Computed values

Crystal, Space group, Functional, "U spin moment magnitude (with SOC, without 4f moments) [μB]"
Pm₂S₆Tl₂U, C2/m, r2SCAN+rVV10, 1.77
K2Dy2USe6, C2/m, r2SCAN+rVV10, 1.86